Simulation summary

Task: estimate the MACE-MPA-0 (machine-learned potential) result for Pb6O [P-31c] (-3% biaxial strain in the (0001) plane, other dimensions held).
Answer: strain energy 15.51 meV per atom and mean in-plane stress (negative in compression) -3.309 GPa

Task: estimate the MACE-MPA-0 (machine-learned potential) result for CdCuO$_{2}$ [R3m, #160] (under uniaxial strain of -0.5% in the [0001] direction).
Answer: strain energy 0.138 meV per atom and uniaxial stress σ (positive in tension) -0.630 GPa